DFT results

Calculations on cubic CdC2N2 in P-43m with r²SCAN yield a magnetic moment per atom of 0.0 μ_B/atom.
Calculations on Ba2SrWO6 in C2/m with PBE0 yield a magnetic moment per atom of 0.0 μ_B/atom.
Calculations on Sr4NI5 in C2/m with r²SCAN yield a magnetic moment per atom of 0.0 μ_B/atom.
With HSE, we obtain for CsSO3F in Ima2 a magnetic moment per atom of 0.0 μ_B/atom.
Calculations on FeZnCu4Ge2S8 in Amm2 with r²SCAN yield a magnetic moment per atom of 0.0 μ_B/atom.
With r²SCAN, we obtain for MoMnSr2O6 in R-3 a magnetic moment per atom of 0.0 μ_B/atom.
With r2SCANh, we obtain for CuAcOSe in P4/nmm a magnetic moment per atom of 0.0 μ_B/atom.
Calculations on CuBi2RbTe2Se2 in Cmcm with r2SCAN+rVV10 yield a magnetic moment per atom of 0.0 μ_B/atom.
Calculations on Gd2FeIr3Si4 in P-4m2 with r²SCAN yield a magnetic moment per atom of 0.0 μ_B/atom.
Calculations on AlLi3Rb2O4 in Ibam with r²SCAN yield a magnetic moment per atom of 0.0 μ_B/atom.
With r2SCAN+rVV10, we obtain for Cr2I3Cl3 in P1 a magnetic moment per atom of 0.8 μ_B/atom.
With r²SCAN, we obtain for PdAgKF6 in P312 a magnetic moment per atom of 0.0 μ_B/atom.
Calculations on SnPbCs2 in Cc with r2SCAN+rVV10 yield a magnetic moment per atom of 0.0 μ_B/atom.
Calculations on Ni2EuAs2 in P4/nmm with GGA-PBE yield a magnetic moment per atom of 0.0 μ_B/atom.
With GGA-PBE, we obtain for NiFe2P6 in Pnnm a magnetic moment per atom of 0.0 μ_B/atom.
With r2SCAN+U+rVV10, we obtain for MoPoCl2 in C2/m a magnetic moment per atom of 0.0 μ_B/atom.